Computed values

Within r2SCAN, F on O's site next to In on Hf's site in monoclinic HfO2 [P21/c] is found to have a transition level above valence band (0/-2) of 4.46 eV.
N_O in wakefieldite (YVO4) was studied in HSE06, where its transition level above valence band (+3/+2) equals 0.69 eV, its transition level below conduction band (+3/+2) equals 3.88 eV, its transition level above valence band (0/-1) equals 2.25 eV and its transition level below conduction band (0/-1) equals 2.33 eV.
Within r2SCAN with HSE06 band edges, As_S in S2 Sr1 [I4/mcm] is found to have a transition level above valence band (+1/0) of 0.03 eV, a transition level below conduction band (+1/0) of 2.32 eV, a transition level above valence band (0/-1) of 0.80 eV and a transition level below conduction band (0/-1) of 1.55 eV.
As_Ga in ordered Ga0.25Al0.75As [P-43m] was studied in r2SCAN with HSE06 band edges, where its transition level above valence band (+2/+1) equals 0.52 eV, its transition level below conduction band (+2/+1) equals 1.38 eV, its transition level above valence band (+1/0) equals 0.98 eV and its transition level below conduction band (+1/0) equals 0.92 eV.